First-principles data

- SiC, Ar migration by the interstitial mechanism, 4H, charge 0: r²SCAN (remark: At the highest saddle the closed shell isn't the lowest electronic state; this method missed its lab check) migration energy within the (0 0 1) plane 2.15 eV
- MgO (space group Fm-3m), Zn migration by the interstitial mechanism, rock-salt, charge 0: r²SCAN migration energy (E_m) for three-dimensional transport 0.87 eV